Calculated properties

r2SCAN+U run on monoclinic UZnF6 [No. 12] finished: electron effective mass at 25° from [101] = 7.0 m₀, electron effective mass at 9° from [10−1] = 8.2 m₀, effective mass of electrons along the crystallographic b axis = 11 m₀
r2SCAN+rVV10 run on tetragonal ThGeS4 [No. 141] finished: electron mass m* in the basal (ab) plane = 0.50 m₀, electron effective mass along c = 0.16 m₀
r2SCAN+U run on tetragonal CeNaF4 [No. 141] finished: electron effective mass along c = 31 m₀
r2SCAN+rVV10 run on tetragonal K2TeBr4 [No. 139] finished: electron mass m* in the basal (ab) plane = 0.42 m₀, electron effective mass along c = 5.4 m₀
r2SCAN+U+rVV10 run on SrMnBr4 [Cccm] finished: electron effective mass along c = 0.66 m₀, electron effective mass along [100] = 18 m₀
r2SCAN+rVV10 run on monoclinic AlSe [No. 12] finished: me* (2° from a*) = 0.38 m₀, effective mass of electrons along the crystallographic b axis = 0.44 m₀, electron effective mass along a direction 2° from [001] = 0.72 m₀
r2SCAN run on rhombohedral RbGaSe2O7 [No. 166] finished: electron mass m* in the basal (ab) plane = 0.38 m₀, electron effective mass along c = 5.0 m₀
r2SCAN+rVV10 run on monoclinic NpCdBr6 [No. 12] finished: electron effective mass along a direction 8° from [001] = 9.8 m₀, me* (8° from a*) = 31 m₀